Simulation summary

## GaN (gallium nitride), Nᵢ-Al(Ga) associate, charge +2, spin 1/2, about C1 symmetry, nucleus: Ga with 4 N at 1.88 to 2.12 Å, 2.62 Å from the atom with the most spin
PBEsol on HSE06 geometries results
remark: the isotropic part lacks core polarization
gallium-69 contact hyperfine constant: 62.1 MHz
axial hyperfine coupling constant b of ⁶⁹Ga (with A∥ = a + 2b): 13.9 MHz

## GaAs (gallium arsenide), Hᵢ-v(Ga) associate, charge 0, spin 1, about Cs symmetry, nucleus: Ga with 4 As at 2.44 to 2.47 Å, 2.44 Å from the atom with the most spin, mean of 2 alike
PBEsol on HSE06 geometries results
remark: the ground state is unsure; not a gapped ground state in this method; the isotropic part lacks core polarization
gallium-69 contact hyperfine constant: -12.5 MHz
axial hyperfine coupling constant b of ⁶⁹Ga (with A∥ = a + 2b): 1.52 MHz

## beta-gallium oxide [C2/m], Mg(Ga) center, charge +1, spin 1, on the Ga site with 6 O at a mean 2.00 Å, about C1 symmetry, nucleus: Ga with 4 O at 1.81 to 1.92 Å, 1.92 Å from the atom with the most spin
DD-PBE0 on HSE06 geometries results
remark: the isotropic part lacks core polarization
gallium-69 contact hyperfine constant: -38.8 MHz
axial hyperfine coupling constant b of ⁶⁹Ga (with A∥ = a + 2b): 1.08 MHz

## InGaZnO₄ (IGZO) [P2/m], N(O) center, Ga and Zn ordered in rows, charge +1, spin 1, on the O site with 2 Ga and 2 Zn at a mean 1.99 Å, about Cs symmetry, nucleus: Ga with 4 O at 1.87 to 2.19 Å and 1 N at 1.95 Å, 1.95 Å from the atom with the most spin
DD-PBE0 on HSE06 geometries results
remark: this charge is never the stable one; the isotropic part lacks core polarization
gallium-69 contact hyperfine constant: -84.7 MHz
axial hyperfine coupling constant b of ⁶⁹Ga (with A∥ = a + 2b): 1.11 MHz

## GaP (gallium phosphide), v(P)-v(Ga) associate, charge +2, spin 1, about Cs symmetry, nucleus: Ga with 4 P at 2.35 to 2.37 Å, 2.35 Å from the atom with the most spin
HSE06 results
remark: the isotropic part lacks core polarization
gallium-69 contact hyperfine constant: -25.7 MHz
axial hyperfine coupling constant b of ⁶⁹Ga (with A∥ = a + 2b): 1.04 MHz